First-principles data

We ran r²SCAN on ZrRh3Au2 in R3m and found that its formation energy is -0.3 eV per atom.